Simulation summary

crystal	symmetry	system	theory	remark	result
Ag3AuSb4Te4	P1	P1 configuration	r²SCAN	-	N(E) within ~0.4 eV of E_F 0.277 states/eV per atom
SrCuMnGe2	C2	-	HSE06	not the ground state	N(E) within ~0.4 eV of E_F 0.290 states/eV per atom; near-E_F spin polarization 6.49 %; largest single-site spin moment (m_max) 3.943 Bohr magnetons